Calculated properties

When the fluorine–gallium complex (F(i)–Ga(In)) in bixbyite diindium trioxide [Ia-3, cubic] (charge 0, spin 1/2, on the In site with 6 O at a mean 2.18 Å, about C1 symmetry, nucleus: In with 6 O at 2.13 to 2.24 Å, 3.47 Å from the atom with the most spin) is calculated with PBEsol on HSE06 geometries (remark: the isotropic part lacks core polarization), the isotropic ¹¹⁵In hyperfine coupling a is -25.1 MHz and the axial ¹¹⁵In hyperfine coupling b (A∥ = a + 2b) is -0.71 MHz.